DFT results

| crystal | case | functional | remark | E_b = E_slab + E_atom − E_slab+atom [eV] |
|---|---|---|---|---|
| one W adatom on Si(111):H (one H on each surface Si) | surface reaction allowed | DFT-PBEsol | the same calculation in r2SCAN+rVV10 missed its lab check; it reacts with the surface, and a lower structure may well be missing | 6.10 |